First-principles data

According to GFN1-xTB (tight binding), SnGe₇Si₄ (P1, no. 1) (-0.8% biaxial strain in the (001) plane) (remark: doubtful: the gap is so narrow that the bands may be crossed or inverted) has a calculated energy band gap of 0.13 eV.

According to HSE06, the strontium lead sulfide SrPb₄S₅ (Immm, no. 71) has a heat of formation of -0.92 eV per atom.

At the r2SCAN level, the indium aluminum gallium selenide InAlGa₂Se₆ (Cm, no. 8) shows a heat of formation of -0.71 eV per atom.

According to HSE06, Zn2HfO4 (C2/m) (remark: without LO-TO splitting) has a highest phonon wavenumber at q = 0 (without LO–TO splitting) of 740 cm⁻¹.

At the r2SCAN level, Zn₄S₃Se (P4̄m2, no. 115) (at 4 GPa) shows a calculated minimum vertical band gap of 2.599 eV.

According to r2SCAN-L, the titanium gallium carbide Ti₃GaC (Cmcm, no. 63) (remark: doubtful: it includes the strain energy of another functional's geometry) has a heat of formation of -0.73 eV per atom.

According to PBEsol, the potassium indium iodide K₃In₂I₅ (C2/m, no. 12) (on the lattice of Tl3In2I5) has a calculated energy band gap of 2.13 eV.

According to PBEsol+SOC, the Mn-Au-Ga compound MnAu₂Ga (Fm3̄m, no. 225) has a density of states within about 0.2 eV of the Fermi energy of 0.422 states/eV per atom, a highest spin magnetic moment among all atomic sites of 3.811 μ_B and a maximum on-site orbital magnetic moment (absolute value) of 0.014 μ_B.

At the MACE-MPA-0 (machine-learned potential) level, Nb₂TiCN₂ (I4/mmm, no. 139) shows an elastic stiffness constant C44 of 45.34 GPa, a VRH Poisson's ratio of 0.349, a speed of sound (longitudinal, polycrystalline) of 7.622 km s⁻¹, a speed of sound (shear waves, polycrystal) of 3.672 km s⁻¹ and a Debye temperature derived from elastic moduli of 558.4 K.

At the r2SCAN level, AlSb (P63/mmc) (-1% biaxial strain in the (0001) plane) (remark: doubtful) shows an E_strained − E_unstrained of 1.260 meV/atom.

At the GW (G0W0@HSE06) level, Tl3TeBr (C2/m) (+3% biaxial strain in the (100) plane, other dimensions held) shows a calculated minimum vertical band gap of 1.392 eV.

At the HSE06 level, In8P7As (R3m) shows a calculated energy band gap of 1.08 eV.